First-principles data

We ran r2SCAN+rVV10 on polar orthorhombic (Pca21) Hf0.5Zr0.5O2 with Mg on 3.12% of the cation sites and compensating vacancies on 1.56% of the O sites ((111) film at -2% biaxial strain, one quasi-random Zr16Hf15MgO63 cell) (remark: not checked against measurements) and found that its mean static permittivity (at fixed strain) is 22.0, its static permittivity normal to the film (at fixed strain) is 23.4, its mean optical permittivity is 4.83, its static permittivity along the long axis a (at fixed strain) is 18.9, its static permittivity along b (at fixed strain) is 22.8 and its static permittivity along the polar axis c (at fixed strain) is 24.3.

We ran HSE06 on cerium-doped tetragonal ZrO₂ (P42/nmc) at 12.5% cation substitution, dopants stacked in consecutive adjacent cation planes normal to the polar structure's b axis (unstrained Zr₂₈Ce₄O₆₄ supercell) (remark: the same calculation in r2SCAN+rVV10 missed its lab check) and found that its mean static permittivity (at fixed strain) is 51.9, its lowest principal static permittivity (at fixed strain) is 20.5, its middle principal static permittivity (at fixed strain) is 64.9 and its highest principal static permittivity (at fixed strain) is 70.3.